Calculated properties

We ran harmonic transition-state theory on r²SCAN+rVV10//rev-vdW-DF2 on the reaction Nb(cyclo[CCHCHCHCH])(Cp)* → Nb(Cp)* + cyclo[CCHCHCHCH]* on Si-terminated NbSi2(10-12) (remark: the same calculation in rev-vdW-DF2 missed its lab check on barriers; the barrier may be far too high, as the path may not begin at the reactant's lowest pose) and found that its decadic logarithm of the forward rate coefficient in s⁻¹ at 200 °C is 5.4, its decadic logarithm of the forward rate coefficient in s⁻¹ at 300 °C is 6.9 and its decadic logarithm of the forward rate coefficient in s⁻¹ at 400 °C is 7.9.
When a free-standing (010) film of 6 cation layers cut from monoclinic (P21/c) Hf0.5Zr0.5O2 (Hf and Zr in alternate planes, with 2 × (O replaced by 2 F) on each face per 27 Å² cell) is calculated with r²SCAN+rVV10 (remark: not checked against measurements), the surface excess stress parallel to the cell edge of length 5.11 Å (positive values indicate tension) is 0.10 N/m, the surface stress perpendicular to the 5.11 Å cell edge (tensile positive) is -0.85 N/m and the absolute shear surface stress along the 5.11 Å lattice vector is 0.34 N/m.
When diffusion of subsurface N toward the Ni/Si-terminated NiSi(111) surface (axes b < a < c, the most weakly bound atom of an adsorbed layer of 5.2 N atoms/nm² (4 per cell), with the others left on the surface, from its most stable site 2.15 to 4.3 Å deep to that up to 2.15 Å deep) is calculated with r²SCAN+rVV10 on rescaled rev-vdW-DF2 geometries (remark: not checked against measurements; the layer reconstructs the surface, and other reconstructions may be lower), the overall barrier height excluding zero-point energy is 0.97 eV.
We ran transition-state theory on optB88-vdW//r²SCAN+rVV10 on the reaction Hf(OiPr)4 → Hf(OiPr)3* + OiPr* (with further changes of bonds; Hf(OiPr)4 = tetraisopropoxohafnium) on Cu2O(100) with 5.6 bridging OH per nm² (a model of copper's native oxide) (1.43 nm² cell, gas at 10 Pa) (remark: r2SCAN+rVV10 missed its lab check on sticking probabilities; a lower path may exist; crowded by its periodic images; includes a rearrangement of the surface; other bonds change too; the product can fall back, so it assumes a further step that takes 1 s; with estimated vibrations) and found that its log10(r_net / s⁻¹) per site at 150 °C, competing reactions neglected is 0.8, its log10(r_net / s⁻¹) per site at 250 °C, competing reactions neglected is -1.0, its log10(r_net / s⁻¹) per site at 350 °C, competing reactions neglected is -3.7 and its log10(r_net / s⁻¹) per site at 450 °C, competing reactions neglected is -5.6.